Calculated properties

At the rev-vdW-DF2 level, the reaction HCOOH* + O* → HCOO* + OH* on Mo(110) (remark: not checked against measurements) shows a reaction energy (each species adsorbed separately) of -0.02 eV.
According to RPBE//rev-vdW-DF2, the reaction SiH2N(C(CH3)(NCH3))(CH3)* → SiHN(C(CH3)(NCH3))(CH3)* + H* on Cu(111) (remark: not checked against measurements) has a reaction energy (each species adsorbed separately) of 0.18 eV.
At the HSE06-D3(BJ)//r2SCAN+rVV10 level, the reaction HfCl4 → HfCl3* + Cl* at a full inhibitor layer of trimethoxy(propyl)silane (bound by Si(nPr)(OMe)3 + H* → SiC5H13O2* + CH4O; 2.5 per nm²) on non-crystalline HfO₂ with 6.7 surface OH groups per square nanometer (1.19 nm² cell) (remark: not checked against measurements; in the adsorbed product the ligand only bridges to the surface; one patch of a glass that a learned potential made) shows a reaction energy (from the separated reactants to the adsorbed products) of -1.42 eV.
According to rev-vdW-DF2, MoCl₅* + H* → MoCl₄* + HCl* on the Si-terminated (10-11) surface of hexagonal MoSi₂ (remark: this method puts whole depositions too far uphill; the surface itself rearranges) has a reaction energy (each species adsorbed separately) of 0.91 eV.
According to r2SCAN+rVV10//rev-vdW-DF2, the dissociation step H₂(a) → 2 H(a) over Ru(0001) with an adlayer of 9.8 CO per nm² (1.02 nm² cell) (remark: not checked against measurements) has a reaction energy (each species adsorbed separately) of -0.66 eV.
At the HSE06-D3(BJ)//r2SCAN+rVV10 level, the reaction [C2H3O2]* + Ru(C6H6)(chd) → [C2H3O2]Ru(C6H6)* + chd (Ru(C6H6)(chd) = (benzene)(1,3-cyclohexadiene)ruthenium) at a full inhibitor layer of acetic acid (bound by AcOH + NH2* → C2H3O2* + NH3; 4.3 per nm²), less one molecule per cell, on amorphous Si₃N₄, surface groups: 4.3 NH₂/nm² + 4.3 NH/nm² (1.16 nm² cell) (remark: not checked against measurements; its edge-sharing tetrahedra may be unusually reactive; one patch of a glass that a learned potential made; the slab has a lower form) shows a reaction energy (from the separated reactants to the separated products) of 2.44 eV.
According to optB88-vdW//rev-vdW-DF2, splitting of chemisorbed SiHCH₂CHCH₂ into adsorbed SiCH₂CHCH₂ and a hydrogen adatom on Si-terminated NiSi₂(111) (remark: not checked against measurements) has a reaction energy (each species adsorbed separately) of 0.12 eV.
At the HSE06-D3(BJ)//r2SCAN+rVV10 level, the reaction Mo(PhEt)2 → Mo(PhEt)* + PhEt (Mo(PhEt)2 = bis(ethylbenzene)molybdenum) on non-crystalline SiO₂ with 4.1 surface OH groups per square nanometer (1.45 nm² cell) (remark: not checked against measurements; one patch of a glass that a learned potential made; the slab has a lower form) shows a reaction energy (from the separated reactants to the separated products) of 1.51 eV.